Simulation summary

According to r²SCAN, SnZrO3 in #99 has a direction-averaged hole mass mh (harmonic mean) of 0.546 m_e. According to LDA, ZrCl4 in #13 (P = 6 GPa) (remark: doubtful) has a direction-averaged hole mass mh (harmonic mean) of 1.027 m_e. At the PBEsol level, Sr2SeSO6 in Pm (remark: doubtful) shows a direction-averaged hole mass mh (harmonic mean) of 2.783 m_e. At the r²SCAN level, Cr2O3 in R-3c (+2% biaxial strain in the (10-10) plane, other dimensions held) (remark: doubtful) shows a direction-averaged hole mass mh (harmonic mean) of 2.990 m_e.